First-principles data

bare (111)-oriented copper surface, ordered monolayer of the sulfonic acid C6H6O3S (R-SO3H → RSO3* + ½ H2, R = phenyl), 4.55 molecules/nm², 2 per cell
functional: optB88-vdW on rev-vdW-DF2 geometries
remark: not checked against measurements; noisy by about 0.05 eV
work function of the bare surface: 5.08 eV